First-principles data

Crystal  Space group  Case  Theory  Remark  Direction-averaged optical dielectric constant  n∞ (orientational average)
ordered CsSbSe0.5Te1.5  #1  -  r2SCAN+D4  -  5.905  2.430
NaBC  P63/mmc  +1.5% biaxial strain in the (0001) plane  LDA  doubtful  8.885  2.981